{"formula": "oxygen vacancy in amorphous InGaZnO4", "case": "E_F at the CBM, referenced to ½O2", "xc": "r2SCAN", "remark": "a learned potential made the glass; not checked against measurements", "standard deviation over sites of the formation energy (charge +2) [eV]": 0.59}